[PW6B95-D3(BJ) on a saddle from the learned potential OrbMol-v2] reaction of RhCl₃ with Si₂Cl₆ to form Rh(SiCl₃)Cl₂ and SiCl₄ in the gas phase (remark: not checked against measurements; DFT didn't confirm this saddle; a ground state's spin is unsure): electronic energy of the singlet transition state relative to the separated reactants = 60.6 kJ/mol
[PBE0-D3(BJ) on a saddle from the learned potential OrbMol-v2] gas-phase silylation NbCp(CO)4 + SiH4 → Nb(SiH3)(CO)4 + CpH (remark: not checked against measurements; DFT didn't confirm this saddle): electronic energy of the singlet transition state relative to the separated reactants = 291.8 kJ/mol
[PBE0-D3(BJ) on a saddle from the learned potential OrbMol-v2] gas-phase oxidative addition TaHCp2 + CH4 → TaH2(CH3)Cp2 (remark: not checked against measurements; DFT didn't confirm this saddle; strong spin-orbit coupling is left out): relative electronic energy of the TS, triplet path, referenced to infinitely separated reactants = 312.1 kJ/mol
[ωB97M-V on a saddle from the learned potential OrbMol-v2] the gas-phase silylation TaCp(CO)4 + SiH4 → Ta(SiH3)(CO)4 + CpH (remark: not checked against measurements; DFT didn't confirm this saddle): electronic energy of the singlet transition state relative to the separated reactants = 352.2 kJ/mol